DFT results

Q: What does PBE give for NaNi<sub>2</sub>SbO<sub>6</sub> in R3?
A: The formation energy is -1.07 eV per atom.

Q: What does r2SCAN give for NaInS<sub>2</sub> in P2?
A: The formation energy is -1.07 eV per atom.

Task: estimate the r2SCAN+U result for orthorhombic perovskite NaVF<sub>3</sub>.
Answer: formation energy -3.01 eV per atom

Task: estimate the r2SCAN+rVV10 result for UNCl<sub>3</sub> in Cmcm.
Answer: formation energy -1.67 eV per atom

Task: estimate the r2SCAN+U result for TlFeO3 in No. 62.
Answer: formation energy -1.26 eV per atom

Q: What does r2SCAN+rVV10 give for Bi<sub>2</sub>Se<sub>2</sub>S in R-3m?
A: The formation energy is -0.45 eV per atom.

Task: estimate the r2SCAN result for La<sub>2</sub>(CN<sub>2</sub>)NI in Cmmm.
Answer: formation energy -1.39 eV per atom

Q: What does r2SCAN give for KWSbO<sub>6</sub> in Ima2?
A: The formation energy is -2.07 eV per atom.